rev-vdW-DF2//r²SCAN+rVV10 run on pristine W(110), reaction [C2H5S]* + HfCl4 → Cl* + [C2H5S]HfCl3* at a full inhibitor layer of diethyl sulfide (bound by Et2S → C2H5S* + C2H5*; 2.7 per nm²), 1.48 nm² cell (remark: not checked against measurements; the separated products may be too high) finished: reaction energy to the fully separated products, referenced to the separated reactants = 1.59 eV
r²SCAN run on amorphous phase of InGaZnO₄ (3 K/ps quench), O atom (bonded to 3 In; 3.09 Å from the defect) at an O vacancy holding one H (charge -1; as H on metal; the missing O was bonded to 1 In and 2 Ga; nearest metals Ga at 1.6 Å, In at 1.6 Å, Ga at 2.2 Å, In at 3.1 Å and Ga at 3.6 Å) (remark: such values missed their lab check; a learned potential made the glass; metals trap two of the electrons, and in HSE06 such forms are almost never as stable as charge +1) finished: ¹⁷O quadrupolar coupling constant C_Q = 5.24 MHz, quadrupolar asymmetry = 0.51
transition-state theory on rev-vdW-DF2//r²SCAN+rVV10 run on methylated amorphous SiO2 (a model of SiOCH), with 2.8 Si-CH3 and 1.4 OH per nm², reaction O-H* + AlEt3 → O-AlEt2* + C2H6 (AlEt3 = triethylaluminium) at a full inhibitor layer of (dimethylamino)trimethylsilane (bound by SiMe3(NMe2) + H* → SiC3H9* + C2H7N; 0.7 per nm²), 1.45 nm² cell, gas at 10 Pa (remark: not checked against measurements; one patch of a glass that a learned potential made; the slab may have a lower form; with estimated vibrations) finished: log10 of net reaction events per site per second at 150 °C, disregarding competing reactions = -9.2, log10 of net reaction events per site per second at 250 °C, disregarding competing reactions = -7.9, log10 of net reaction events per site per second at 350 °C, disregarding competing reactions = -7.0
scalar-relativistic LDA run on isolated system of one neutral aluminum atom and one neutral hafnium atom, lowest electronic state found, classical scattering by the repulsive part of the potential, by centre-of-mass energy (remark: not checked against measurements) finished: MTCS at 100 eV = 3.87 Å², MTCS at 300 eV = 2.31 Å², MTCS at 1000 eV = 1.17 Å², MTCS at 3000 eV = 0.595 Å²
r²SCAN+rVV10 run on MoF₆-treated amorphous HfO₂ (6.7 OH/nm², bearing MoF₅* and F*, with one O transferred from the surface to Mo in the optimized geometry), H2 adsorbed, 1.19 nm² cell (remark: one patch of a glass that a learned potential made; the precursor's own reaction is doubtful) finished: closest-contact distance r_min from adsorbate H to surface H = 2.22 Å, q_Bader of the adsorbed molecule = 0.00 e
HSE run on HfZrO₄ (space group Pc, monoclinic), Cu_Hf defect, polar orthorhombic phase, Hf and Zr in alternate (001) planes, charge -2, spin 1/2, about C1 symmetry, nucleus: Cu with 5 O at 1.99 to 2.21 Å, part of the defect and with the most spin finished: site spin magnetisation (Voronoi-cell integration) = 0.779 electrons, s-projected spin magnetization within the atom's PAW sphere = 0.006 electrons, p-projected spin magnetization within the atom's PAW sphere = -0.001 electrons, N_d↑ − N_d↓ in the atom's PAW sphere = 0.782 electrons
HSE run on interstitial C inside the layer in free-standing monolayer 2H-MoTe2 (remark: such sites, shapes and spins missed their lab check) finished: overall spin moment when the charge is 0 = 0.0 μB, distance from C to the nearest Mo atom, charge state q = 0 = 2.16 Å, C Bader charge, charge state 0 = -0.90 e, distance from C to the nearest Mo atom, charge state q = -1 = 2.03 Å, C Bader charge, charge state -1 = -0.96 e, distance from C to the nearest Mo atom, charge state q = -2 = 2.04 Å
HSE06 on r²SCAN+rVV10 geometries run on WSe₂ (4 ML, layer sequence AbA BcB CbC AcA), sites lettered from the bottom, anions in capitals (remark: not checked against measurements) finished: mean electrostatic potential at the atomic positions in layer 2 referenced to that in layer 1 (bottom layer counted first) = -36.7 mV, mean electrostatic potential at the atomic positions in layer 3 referenced to that in layer 2 (bottom layer counted first) = 0.0 mV, mean electrostatic potential at the atomic positions in layer 4 referenced to that in layer 3 (bottom layer counted first) = 36.7 mV